{"compound": "FeCoAs6", "space_group": "C2/m", "method": "r2SCAN meta-GGA", "highest spin moment in any atom-centred sphere [μB]": 1.20, "ΔE (lowest non-altermagnetic order minus lowest altermagnetic order) [meV per magnetic atom]": -1.1}
{"compound": "MoFeTe2", "space_group": "P3m1", "method": "r²SCAN+rVV10", "highest spin moment in any atom-centred sphere [μB]": 1.41}
{"compound": "SnTi2Zr", "space_group": "Cmcm", "method": "r2SCAN meta-GGA", "highest spin moment in any atom-centred sphere [μB]": 0.41}
{"compound": "CuIrCo2Sc4", "space_group": "R-3m", "method": "r2SCAN meta-GGA", "highest spin moment in any atom-centred sphere [μB]": 1.45}
{"compound": "RhCoSrO6", "space_group": "P1", "method": "r²SCAN+U", "highest spin moment in any atom-centred sphere [μB]": 1.05}
{"compound": "Cr2Ni3Pt4", "space_group": "C2/m", "method": "r2SCAN meta-GGA", "highest spin moment in any atom-centred sphere [μB]": 2.80}
{"compound": "ZnPtIrV", "space_group": "P4mm", "method": "r2SCAN meta-GGA", "highest spin moment in any atom-centred sphere [μB]": 0.99}
{"compound": "Fe3Ba8N8", "space_group": "C2/m", "method": "r2SCAN meta-GGA", "highest spin moment in any atom-centred sphere [μB]": 2.59}
{"compound": "PtCoV2", "space_group": "P4/mmm", "method": "r2SCAN meta-GGA", "highest spin moment in any atom-centred sphere [μB]": 1.13}
{"compound": "Mn3Nb2Si", "space_group": "P63/mmc", "method": "r2SCAN meta-GGA", "highest spin moment in any atom-centred sphere [μB]": 2.11, "ΔE (lowest non-altermagnetic order minus lowest altermagnetic order) [meV per magnetic atom]": -3.3}
{"compound": "Li3NpO4", "space_group": "I4/mmm", "method": "r²SCAN+U", "highest spin moment in any atom-centred sphere [μB]": 1.71}
{"compound": "BiCo2Sc8", "space_group": "C2/m", "method": "r2SCAN meta-GGA", "highest spin moment in any atom-centred sphere [μB]": 0.93}